HfCu4ZnAl2 [P4/mmm, No. 123]
functional: r2SCAN
calculated VBM–CBM gap: 0.0 eV

LiHfPdGa [F-43m, No. 216], lattice parameters set to LiTiPdGa values
functional: PBEsol
calculated VBM–CBM gap: 1.1 eV

MgHgZn3Se5 [R3m, No. 160], lattice parameters set to MgHgZn3S5 values
functional: HSEsol
calculated VBM–CBM gap: 1.6 eV

ZrTiSe4 [P2/m, No. 10], under biaxial strain of -1.5% in the (100) plane
functional: MVS
calculated VBM–CBM gap: 0.0 eV

CaSc2ZrO6 [R3], at 2.5 GPa
functional: mTASK
calculated VBM–CBM gap: 6.0 eV

SiGe [C2/m, No. 12], external pressure of 2 GPa
functional: HSE06
calculated VBM–CBM gap: 1.0 eV
measured: Si0.5Ge0.5 (alloy, amorphous): optical gap 1.45 eV (film, hydrogenated a-Si,Ge:H, about 50 at.% Ge, glow discharge, Tauc plot)

Ca2Ta2O7 [Fd-3m], -4.5% uniaxial strain along [111]
functional: B3LYP+SOC
calculated VBM–CBM gap: 3.9 eV

chalcopyrite ZnSiAs2 [I-42d]
functional: HSE06
calculated VBM–CBM gap: 1.8 eV
measured: band gap 1.7 eV (chalcopyrite, 300 K, direct)

Ca2TiO4 [I4/mmm], on the lattice of Ca2SiO4
functional: PBEsol+U
calculated VBM–CBM gap: 2.9 eV

Al5P3Sb2 [R3m], -1.5% biaxial strain in the (10-10) plane
functional: HISS+SOC
calculated VBM–CBM gap: 0.6 eV

Ba2Br5 [Ibam, No. 72]
functional: HSE12s
calculated VBM–CBM gap: 0.0 eV

ZnGa2STe2Se [P1, No. 1], (100) biaxial strain, ε_∥ = +1.6%, ε_⊥ = 0
functional: r2SCAN+rVV10
calculated VBM–CBM gap: 1.2 eV

RbKCa2P2 [P4mm]
functional: r2SCAN
calculated VBM–CBM gap: 2.0 eV

BaPb2N2 [P-3m1, No. 164], lattice parameters set to BaCd2N2 values
functional: PBEsol
remark: doubtful: the gap is so narrow that the bands may be crossed or inverted
calculated VBM–CBM gap: 0.1 eV

MgCd3Se3Te [P3m1, No. 156], lattice parameters set to MgZn3Se3Te values
functional: HSE06
calculated VBM–CBM gap: 1.4 eV

Cs2HgSe [Fm-3m, No. 225]
functional: r2SCANh
calculated VBM–CBM gap: 2.5 eV

IrRhCdIn [F-43m, No. 216]
functional: HSE06
calculated VBM–CBM gap: 0.0 eV

Er2O2S [P-3m1, No. 164]
functional: HISS
calculated VBM–CBM gap: 4.2 eV

Ge5Si [P3m1, No. 156]
functional: r2SCAN0
remark: doubtful: the run may have ended in a false, metastable or unconverged electronic or spin state
calculated VBM–CBM gap: 1.7 eV

Pb4SSe2Te [P2/m], +1.6% biaxial strain in the (001) plane
functional: HSE06
calculated VBM–CBM gap: 0.6 eV

ZrPtSSe3 [P3m1, No. 156], under biaxial strain of +1.5% in the (0001) plane
functional: HSE06+D3(BJ)
calculated VBM–CBM gap: 0.2 eV

ZrSc3Fe2Pd2 [I4mm, No. 107]
functional: r2SCAN
calculated VBM–CBM gap: 0.0 eV

Cd4HgSeTe4 [R3m]
functional: HSE12s
calculated VBM–CBM gap: 0.8 eV

Cs2NaCdF6 [Fm-3m], +2.4% biaxial strain in the (001) plane
functional: r2SCAN
calculated VBM–CBM gap: 0.0 eV